Calculated properties

crystal & symmetry & measured & functional & energy of formation [eV per atom] \\
\hline
Rb$_{2}$FeF$_{4}$ & I4/mmm, #139 & - & HSE06 & -2.76 \\
rubidium calcium fluoride & Pm$\bar{3}$m, #221 & - & r²SCAN & -3.73 \\
AgZnGaSe3 & Cm & - & r²SCAN+rVV10 & -0.60 \\
Al$_{2}$SiSe & I$\bar{4}$2d, #122 & - & r²SCANh & -0.39 \\
Li13Ag3 & Amm2 & - & r²SCAN & -0.07 \\
KSnAs & P63mc & - & r²SCAN+rVV10 & -0.50 \\
calcium nitride & P$\bar{3}$m1, #164 & Ca3N2 (Ia-3): formation enthalpy -108.2 kcal/mol (298 K) & r²SCAN & -0.87 \\
SrPbO2 & P21/m & - & r²SCAN+rVV10 & -2.13 \\